First-principles data

PET-OMat-S (machine-learned potential) run on orthorhombic InAl3P2As2 in Amm2, uniaxial [100] strain of +3.6% finished: strain energy = 8.945 meV/atom, uniaxial stress (+ tensile, − compressive) = 3.363 GPa
AM05 run on Sr2MgSb2 in Cmc21, -2.4% uniaxial strain along [001], other dimensions held finished: strain energy = 2.151 meV/atom, uniaxial stress (+ tensile, − compressive) = -0.803 GPa
GGA-PBEsol run on orthorhombic La4Se3O4 in Amm2, (010)-plane biaxial strain: -1.6% finished: strain energy = 5.059 meV/atom, average in-plane stress (tensile positive) = -2.548 GPa
PET-OMAD-S+D3(BJ) (machine-learned potential) run on 2H-WSe2, +4.5% [11-20]/[0001] shear strain finished: strain energy = 3.059 meV/atom, shear stress = 1.046 GPa
DFT-LDA run on 2H-GaS, uniaxial [0001] strain of -2.25% finished: strain energy = 1.408 meV/atom, uniaxial stress (+ tensile, − compressive) = -0.790 GPa
GFN1-xTB (tight binding) run on omega-Nb, uniaxial [1-100] strain of -1.5% finished: strain energy = -0.306 meV/atom, uniaxial stress (+ tensile, − compressive) = 0.229 GPa
GGA-PBEsol run on trigonal Be3Zn3S5Se in P3m1, (0001)-plane biaxial strain: -2% finished: strain energy = 7.532 meV/atom, average in-plane stress (tensile positive) = -3.619 GPa
PET-OMAD-S (machine-learned potential) run on rhombohedral In3Ga2N4As in R3m, uniaxial [0001] strain of +2.25% finished: strain energy = 4.578 meV/atom, uniaxial stress (+ tensile, − compressive) = 4.088 GPa
PET-OMat-S (machine-learned potential) run on orthorhombic ordered Mn2Ga0.5Al0.5 in Cmmm, (001)-plane biaxial strain: -2.4% finished: strain energy = 17.08 meV/atom, average in-plane stress (tensile positive) = -10.58 GPa
HSE12s run on FeCd2Ag in P4/mmm, +2% biaxial strain in the (001) plane (remark: doubtful) finished: strain energy = 4.058 meV/atom, average in-plane stress (tensile positive) = 1.468 GPa
MEAM (force field) run on A15 Ti3Pt, (111)-plane biaxial strain: -1% finished: strain energy = 1.720 meV/atom, average in-plane stress (tensile positive) = -1.706 GPa
r²SCAN+rVV10 run on B1 PbSe, (110)-plane biaxial strain: +1% finished: strain energy = 1.787 meV/atom, average in-plane stress (tensile positive) = 0.977 GPa
r2SCAN meta-GGA run on antifluorite Ca2Ge, (001)-plane biaxial strain: -0.75% finished: strain energy = 1.231 meV/atom, average in-plane stress (tensile positive) = -0.740 GPa
GFN1-xTB (tight binding) run on zinc-blende BP, uniaxial [001] strain of -2.4% finished: strain energy = 5.620 meV/atom, uniaxial stress (+ tensile, − compressive) = -6.223 GPa
N12 run on trigonal Hf2N2S in P-3m1, uniaxial [0001] strain of +0.75% finished: strain energy = 0.456 meV/atom, uniaxial stress (+ tensile, − compressive) = 1.740 GPa
rVV10 run on rhombohedral TiF in R-3m, (0001)-plane biaxial strain: +2% finished: strain energy = 7.511 meV/atom, average in-plane stress (tensile positive) = 4.504 GPa
vdW-DF run on rhombohedral MgTe in R-3m, +2% strain along the [11-20] axis, no transverse cell relaxation finished: strain energy = 2.108 meV/atom, uniaxial stress (+ tensile, − compressive) = 0.914 GPa
r2SCAN meta-GGA run on orthorhombic InGa2AlAs4 in Pmm2, biaxially strained by +2.4% in the (100) plane, cell otherwise fixed finished: strain energy = 13.95 meV/atom, average in-plane stress (tensile positive) = 3.660 GPa
r2SCAN meta-GGA run on tetragonal ordered AlP0.75As0.25 in P-4m2, (001)-plane biaxial strain: +1% finished: strain energy = 1.735 meV/atom, average in-plane stress (tensile positive) = 1.311 GPa
r²SCAN+D3(BJ)-ATM run on rhombohedral ordered Sn0.3Ge0.1Si0.6 in R3m, +1.12% [0001]/[11-20] shear strain finished: strain energy = 0.416 meV/atom, shear stress = 0.488 GPa
r2SCAN meta-GGA run on rhombohedral AlBP2 in R3m, +2.4% [1-100]/[0001] shear strain finished: strain energy = 1.950 meV/atom, shear stress = 1.619 GPa
r2SCAN meta-GGA run on wolframite-type ScTaO4, uniaxial [100] strain of -2% finished: strain energy = 2.407 meV/atom, uniaxial stress (+ tensile, − compressive) = -3.241 GPa
PET-OMat-S (machine-learned potential) run on cubic NbCoSi in F-43m, uniaxial [111] strain of +4.5% finished: strain energy = 21.15 meV/atom, uniaxial stress (+ tensile, − compressive) = 9.868 GPa
PET-OMAD-S (machine-learned potential) run on CrB-type NbB in Cmcm, +1.5% [001]/[010] shear strain finished: strain energy = 1.255 meV/atom, shear stress = 2.353 GPa
r2SCAN meta-GGA run on zinc-blende CdTe in F-43m, +1.6% strain along the [110] axis, no transverse cell relaxation finished: strain energy = 1.735 meV/atom, uniaxial stress (+ tensile, − compressive) = 0.977 GPa
GGA-PBEsol run on tetragonal CGe2Si5 in I-42m, +0.75% [110]/[001] shear strain finished: strain energy = 0.271 meV/atom, shear stress = 0.658 GPa
PET-OMat-S (machine-learned potential) run on tetragonal SiS2 in I-42d, +1.5% uniaxial strain along [110] finished: strain energy = 0.433 meV/atom, uniaxial stress (+ tensile, − compressive) = 0.382 GPa
PET-OMat-S (machine-learned potential) run on trigonal CoNiCuAl2 in P3m1, +4.5% [0001]/[1-100] shear strain finished: strain energy = 3.749 meV/atom, shear stress = 2.025 GPa
GGA-PBEsol run on CaCdAl8O14 in C2, -0.75% uniaxial strain along [010] finished: strain energy = 0.330 meV/atom, uniaxial stress (+ tensile, − compressive) = -1.144 GPa
r2SCAN meta-GGA run on tetragonal LiCuSc2Se4 in I-42m, +5.4% [100]/[001] shear strain finished: strain energy = 3.455 meV/atom, shear stress = 0.819 GPa
r²SCAN+SOC run on trigonal Na2ThP2 in P-3m1, uniaxial [0001] strain of +1.5% finished: strain energy = 0.913 meV/atom, uniaxial stress (+ tensile, − compressive) = 0.781 GPa
rev-vdW-DF2 run on trigonal WMoS3Se in P3m1, +3.6% strain along the [0001] axis, no transverse cell relaxation finished: strain energy = 2.469 meV/atom, uniaxial stress (+ tensile, − compressive) = 1.315 GPa